RS-DDH predicts that rhombohedral InGaAl₂N₄ (No. 166) has a calculated smallest direct gap of 3.893 eV.
r2SCAN predicts that monoclinic CdSbP (No. 5) (uniaxial strain ε = +1.5% along [100]) has a volume of 27.1 Å³/atom.
PBEsol gives orthorhombic Mn₂ZnGaGe₂ (No. 63) a density of states within about 0.4 eV of the Fermi level of 0.395 states/eV per atom, a spin polarisation near the Fermi level of -22.34 %, a shear modulus (Hill average) of 71.37 GPa, a Young's modulus (Hill average) of 181.1 GPa, a highest zone-centre vibration of the computed cell of 297.0 cm⁻¹ and a largest spin moment on one atom of 2.028 μB.
PBEsol gives rhombohedral HgCdSSe (No. 160) a bulk modulus of 56 GPa.